HSE run on Ga7AlAs8 (space group F-43m), Pb on Al's site, an ordered alloy (remark: this method missed its lab check) finished: most positive stable charge state = 1 e, lowest stable defect charge state = 0.00 e
DD-RSH-CAM run on cubic perovskite SrTiO3, Pd dopant on a Sr site finished: most positive stable charge state = 2 e, lowest stable defect charge state = -2 e
HSE run on InAl3P4 (space group P-43m), Co on Al's site, an ordered alloy (remark: this method missed its lab check) finished: most positive stable charge state = 1 e, lowest stable defect charge state = -1 e
HSE run on Si2CN4 (space group Aea2, orthorhombic), Pd dopant on a C site (remark: the carriers may be the host's own; a charge may not be stable; a further charge may be stable) finished: most positive stable charge state = 2 e, lowest stable defect charge state = -3 e
HSE run on Al7BN8 (space group Cm, monoclinic), Mn dopant on a B site, chemically ordered alloy (remark: this method missed its lab check) finished: most positive stable charge state = 2 e, lowest stable defect charge state = -1 e
HSE run on InAlP2 (space group P-4m2), Zr on In's site (remark: a lower state may be missing; a further charge may be stable; this method missed its lab check) finished: most positive stable charge state = 1 e
HSE run on antimonselite (Sb2Se3), B dopant on a Se site, substitutional on Wyckoff letter c (multiplicity 4), antimony coordination number 5, mean neighbour distance 3.00 Å (remark: a lower state may be missing; a further charge may be stable) finished: most positive stable charge state = 5 e
r2SCAN with HSE06 band edges run on hexagonal GeO2, Fe interstitial (remark: a lower state may be missing; a further charge may be stable) finished: most positive stable charge state = 3 e, lowest stable defect charge state = -1 e
HSE run on MgZnSe2 (space group P-4m2, tetragonal), Ru dopant on a Mg site, chemically ordered alloy finished: most positive stable charge state = 2 e, lowest stable defect charge state = -1 e
r2SCAN+rVV10 with HSE06 band edges run on rhombohedral Bi2Se3 (space group R-3m), interstitial Cr (remark: a lower state may be missing; a further charge may be stable; this method missed its lab check) finished: most positive stable charge state = 3 e, lowest stable defect charge state = 0.00 e
DD-RSH-CAM run on GaSb, Be dopant on a Ga site (remark: this method missed its lab check) finished: most positive stable charge state = 0.00 e, lowest stable defect charge state = -1 e
HSE run on Al substituting for W adjacent to V_Se in free-standing monolayer 2H-WSe2 (remark: a charge is only barely stable) finished: maximum stable charge state = 1 e, lowest thermodynamically stable charge state = -1 e